formula & symmetry & theory & remark & calculated band gap [eV] \\
\hline
baddeleyite-type LuOF & - & HSE & - & 6.4 \\
Na3Cd2CoO6 & C2/m & HSE & - & 0.6 \\
Ac2GeAt2 & R-3m & HSE & - & 0.8 \\
Rb3Pm2AcTe6 & C2/m & r2SCAN+rVV10 & 4f levels left out & 1.8 \\
Cs5AsS4Br2 & Amm2 & HSE & - & 3.4 \\
C13H16Ru & P-1 & r2SCAN+rVV10 & - & 3.4 \\
FeSe4O10 & Pnc2 & HSE & - & 0.5 \\
Nb6CrRh & I4/mmm & r²SCAN & - & 0.0 \\
K(NH3)2I & C2/c & HSE & - & 4.8 \\
PbRu2O6 & P-31m & HSE & - & 1.3 \\
L12 ScRh3 & - & HSE & - & 0.0 \\
NiCu2Al3 & P4/mmm & r²SCAN & - & 0.0 \\
Fr3OsF7 & P4/mbm & r²SCAN & - & 0.7 \\
Na3SeF & Pm-3m & r²SCAN & - & 3.0 \\
Rb2AgF5 & P4/mmm & r²SCAN & - & 0.5 \\
HgGeI4 & C2/m & HSE & - & 1.6 \\